Calculated properties

1. Ru4Cu3Ag2 [Imm2]: PET-OMat-S (machine-learned potential) bulk modulus 154 GPa
2. trigonal InAlPAs [P3m1]: r2SCAN bulk modulus 71 GPa